Simulation summary

We ran r2SCAN+U shifted to the HSE06 gap on Ca<sub>2</sub>CrAsO<sub>6</sub> in P2<sub>1</sub>/m, monoclinic and found that its direct absorption onset at α = 1 μm⁻¹ is 3.48 eV, its calculated absorption onset relative to the band gap is 0.46 eV, its direct absorption onset at α = 10 μm⁻¹ is 4.84 eV, its absorption coefficient at 589 nm from direct transitions is 0.00 per μm and its ideal solar cell efficiency for a 0.5 μm thick absorber with direct absorption only is 1.6 %.
We ran r2SCAN+U+rVV10 shifted to the HSE06 gap on cesium manganese bromide (CsMnBr<sub>3</sub>) in P6<sub>3</sub>/mmc, hexagonal and found that its direct absorption onset at α = 1 μm⁻¹ is 4.84 eV, its calculated absorption onset relative to the band gap is 0.09 eV, its direct absorption onset at α = 10 μm⁻¹ is 5.04 eV, its absorption coefficient at 589 nm from direct transitions is 0.00 per μm and its ideal solar cell efficiency for a 0.5 μm thick absorber with direct absorption only is 0.0 %.
When C<sub>9</sub>H<sub>13</sub>Cl<sub>3</sub>N<sub>2</sub>O in P-1, triclinic is calculated with r2SCAN+rVV10 shifted to the HSE06 gap, the direct absorption onset at α = 1 μm⁻¹ is 4.22 eV, the calculated absorption onset relative to the band gap is 0.03 eV, the direct absorption onset at α = 10 μm⁻¹ is 4.22 eV, the absorption coefficient at 589 nm from direct transitions is 0.00 per μm and the ideal solar cell efficiency for a 0.5 μm thick absorber with direct absorption only is 0.0 %.
When indium titanate (In<sub>2</sub>TiO<sub>5</sub>) in Pnma, orthorhombic is calculated with r2SCAN shifted to the HSE06 gap, the direct absorption onset at α = 1 μm⁻¹ is 3.89 eV, the calculated absorption onset relative to the band gap is 0.19 eV, the direct absorption onset at α = 10 μm⁻¹ is 4.80 eV, the absorption coefficient at 589 nm from direct transitions is 0.00 per μm and the ideal solar cell efficiency for a 0.5 μm thick absorber with direct absorption only is 0.2 %.
We ran r2SCAN shifted to the HSE06 gap on KCa<sub>2</sub>AtO<sub>6</sub> in R3, rhombohedral and found that its direct absorption onset at α = 1 μm⁻¹ is 3.27 eV, its calculated absorption onset relative to the band gap is 0.37 eV, its direct absorption onset at α = 10 μm⁻¹ is 3.42 eV, its absorption coefficient at 589 nm from direct transitions is 0.00 per μm and its ideal solar cell efficiency for a 0.5 μm thick absorber with direct absorption only is 2.3 %.
When C<sub>13</sub>H<sub>9</sub>MnNO<sub>5</sub> in Imma, orthorhombic is calculated with r2SCAN+rVV10 shifted to the HSE06 gap, the direct absorption onset at α = 1 μm⁻¹ is 2.95 eV, the calculated absorption onset relative to the band gap is 0.02 eV, the direct absorption onset at α = 10 μm⁻¹ is 3.11 eV, the absorption coefficient at 589 nm from direct transitions is 0.00 per μm and the ideal solar cell efficiency for a 0.5 μm thick absorber with direct absorption only is 4.3 %.
When AgZnPS4 in Pna21 is calculated with r2SCAN shifted to the HSE06 gap, the direct absorption onset at α = 1 μm⁻¹ is 3.75 eV, the calculated absorption onset relative to the band gap is 0.35 eV, the direct absorption onset at α = 10 μm⁻¹ is 4.00 eV, the absorption coefficient at 589 nm from direct transitions is 0.00 per μm and the ideal solar cell efficiency for a 0.5 μm thick absorber with direct absorption only is 0.5 %.
We ran r2SCAN shifted to the HSE06 gap on K3MoO3(PO4) in C2/m and found that its direct absorption onset at α = 1 μm⁻¹ is 5.01 eV, its calculated absorption onset relative to the band gap is 0.11 eV, its direct absorption onset at α = 10 μm⁻¹ is 5.40 eV, its absorption coefficient at 589 nm from direct transitions is 0.00 per μm and its ideal solar cell efficiency for a 0.5 μm thick absorber with direct absorption only is 0.0 %.
We ran r2SCAN+U+rVV10 shifted to the HSE06 gap on RbVI<sub>3</sub> (rubidium vanadium iodide) in P6<sub>3</sub>cm, hexagonal and found that its direct absorption onset at α = 1 μm⁻¹ is 3.85 eV, its calculated absorption onset relative to the band gap is 0.12 eV, its direct absorption onset at α = 10 μm⁻¹ is 4.71 eV, its absorption coefficient at 589 nm from direct transitions is 0.00 per μm and its ideal solar cell efficiency for a 0.5 μm thick absorber with direct absorption only is 0.2 %.
We ran r2SCAN+rVV10 shifted to the HSE06 gap on RbGaI<sub>2</sub> (rubidium gallium iodide) in R-3m, rhombohedral and found that its direct absorption onset at α = 1 μm⁻¹ is 3.70 eV, its calculated absorption onset relative to the band gap is 0.30 eV, its direct absorption onset at α = 10 μm⁻¹ is 4.09 eV, its absorption coefficient at 589 nm from direct transitions is 0.00 per μm and its ideal solar cell efficiency for a 0.5 μm thick absorber with direct absorption only is 0.6 %.
When C<sub>8</sub>H<sub>9</sub>NOS in P-1, triclinic is calculated with r2SCAN+rVV10 shifted to the HSE06 gap, the direct absorption onset at α = 1 μm⁻¹ is 4.51 eV, the calculated absorption onset relative to the band gap is 0.04 eV, the direct absorption onset at α = 10 μm⁻¹ is 4.69 eV, the absorption coefficient at 589 nm from direct transitions is 0.00 per μm and the ideal solar cell efficiency for a 0.5 μm thick absorber with direct absorption only is 0.0 %.
When Tl4PbI6 in Pbam is calculated with r2SCAN+rVV10 shifted to the HSE06 gap, the direct absorption onset at α = 1 μm⁻¹ is 3.03 eV, the calculated absorption onset relative to the band gap is 0.22 eV, the direct absorption onset at α = 10 μm⁻¹ is 3.40 eV, the absorption coefficient at 589 nm from direct transitions is 0.00 per μm and the ideal solar cell efficiency for a 0.5 μm thick absorber with direct absorption only is 4.1 %.
We ran r2SCAN+rVV10 shifted to the HSE06 gap on Np(HF<sub>2</sub>)F<sub>4</sub> in C2/m, monoclinic and found that its direct absorption onset at α = 1 μm⁻¹ is 4.34 eV, its calculated absorption onset relative to the band gap is 0.63 eV, its direct absorption onset at α = 10 μm⁻¹ is 6.79 eV, its absorption coefficient at 589 nm from direct transitions is 0.00 per μm and its ideal solar cell efficiency for a 0.5 μm thick absorber with direct absorption only is 0.0 %.
When NaAcO<sub>2</sub> (sodium actinium oxide) in I4<sub>1</sub>/amd, tetragonal is calculated with r2SCAN shifted to the HSE06 gap with spin–orbit coupling, the direct absorption onset at α = 1 μm⁻¹ is 3.92 eV, the calculated absorption onset relative to the band gap is 0.65 eV, the direct absorption onset at α = 10 μm⁻¹ is 5.35 eV, the absorption coefficient at 589 nm from direct transitions is 0.00 per μm and the ideal solar cell efficiency for a 0.5 μm thick absorber with direct absorption only is 0.7 %.
When CsLaCoCl<sub>6</sub> (cesium lanthanum cobalt chloride) in C2, monoclinic is calculated with r2SCAN+U+rVV10 shifted to the HSE06 gap, the direct absorption onset at α = 1 μm⁻¹ is 5.05 eV, the calculated absorption onset relative to the band gap is 0.42 eV, the direct absorption onset at α = 10 μm⁻¹ is 5.78 eV, the absorption coefficient at 589 nm from direct transitions is 0.00 per μm and the ideal solar cell efficiency for a 0.5 μm thick absorber with direct absorption only is 0.0 %.
When KLi<sub>2</sub>NpBr<sub>6</sub> (potassium lithium neptunium bromide) in R3, rhombohedral is calculated with r2SCAN+rVV10 shifted to the HSE06 gap, the direct absorption onset at α = 1 μm⁻¹ is 4.04 eV, the calculated absorption onset relative to the band gap is 0.20 eV, the direct absorption onset at α = 10 μm⁻¹ is 5.16 eV, the absorption coefficient at 589 nm from direct transitions is 0.00 per μm and the ideal solar cell efficiency for a 0.5 μm thick absorber with direct absorption only is 0.1 %.